Computed values

Compound, Space group, System, experiment, Functional, Remark, Calculated VBM–CBM gap [eV]
B2 CaHg, -, -, "band gap 0 eV (B2 (CsCl type), a metal, no gap)", HSE12s+SOC, -, 0.00
Cs₂K₄I₅Br, No. 38, [001]–[010] shear strain: +3.6%, -, MS0, -, 4.57
In2Al2Ga2Te5Se, Cm, "+4.5% uniaxial strain along [010], other dimensions held", -, r2SCAN+D3(BJ), -, 1.00
palladosilicide (Pd₂Si), -, (10-10) in-plane biaxial strain of -2%, "unstrained Pd2Si (P-62m): band gap 0 eV (a metal, no gap)", hybrid DFT (HSE06), -, 0.00
Ba4Sr3MgSi4, Pm, -, -, GW (G₀W₀@r2SCAN), -, 0.49
CS2, P42/mnm, at 4 GPa, -, evGW0@r2SCAN, -, 4.26
InS, No. 58, [010]–[100] shear strain: +3.38%, "unstrained InS (orthorhombic, Pnnm): band gap 1.9 eV", hybrid DFT (HSE06), -, 2.09
LaMn₂SiN, No. 63, -, -, DFT (r2SCAN), doubtful: the gap is so narrow that the bands may be crossed or inverted, 0.08
Ti₃GeN₂, No. 194, -, -, SOGGA11, -, 0.00
Ca₂Cu₃PdGe₂P₂, No. 5, -, -, DFT (LDA), -, 0.00
Au₂InGaTe₄, No. 121, at the lattice parameters of Ag₂InGaTe₄, -, hybrid DFT (HSE06), -, 0.00
Mo₂Al₃, No. 139, under 1.5 GPa, -, DFT-PBEsol, -, 0.00